DFT results

MgZrO3 in Amm2 by HSE06@PBE => theoretical minimum direct band gap 3.930 eV
BaLiTeF in P4/nmm by LDA => static dielectric constant κ 10.6
Hf3SSe5 in R3, +0.5% biaxial strain in the (0001) plane by r2SCAN+D3(BJ) => effective mass of electrons 0.53 m₀
Cd1 Hg1 Te3 Zn1 in Imm2, no. 44 by r2SCAN => E_f -0.43 eV/atom
C1 Mg2 O6 Si1 in R32, no. 155 by SevenNet-l3i5+D3(BJ) (machine-learned potential) => B0 72 GPa
Ni1 Pd1 in R-3m, no. 166, started as CuPt type by LDA => theoretical electronic band gap 0.00 eV
As4 C1 Mo1 V4 in P3m1, no. 156 by PET-OMat-S (machine-learned potential) => B0 167 GPa
Hf2ZrTiO8 in P-42m, -2% uniaxial strain along [110] by PBEsol => cell length a 5.013 Å, unit-cell parameter c 5.050 Å, D_calc 8.170 g/cm3, mean NN distance 1.983 Å, minimum first-shell coordination distance d_min of Hf 2.053 Å, maximum first-shell Hf–neighbour separation r_max 2.339 Å